DFT results

Within HSE06 on r2SCAN geometries, a Zn atom (bonded to 4 O at 1.92 to 2.07 Å) in low-density amorphous InGaZnO<sub>4</sub> (4.75 g/cm³) (defect-free, quenched sample 8) (remark: such values missed their lab check; a learned potential made the glass) is found to have a ⁶⁷Zn NMR quadrupolar coupling parameter C_Q of 22.6 MHz.